First-principles data

- CoGa$_{2}$S$_{4}$ (cobalt thiogallate) (I$\bar{4}$, no. 82): r2SCAN meta-GGA stabilisation energy of spiral magnetic order with respect to the lowest-energy collinear order 0.0 meV per magnetic atom, spin-spiral rotation angle per unit length 0 ° per nm, deviation from collinearity of the nearest mutually rotated spins in the spin spiral 0.00 deg, fractional lowering of the spin-twist energy by competing exchange 60 %